beta-SiC was studied in RPA@r2SCAN, where its total energy with respect to the P63mc structure equals -2.31 meV/atom. hexagonal BaPdO3 (P6_3/mmc, No. 194) was studied in r²SCAN, where its total energy with respect to the P63mc structure equals 9.39 meV/atom. Within r²SCAN, CdZnS2 (P-4m2) is found to have a total energy with respect to the P63mc structure of -16.33 meV/atom.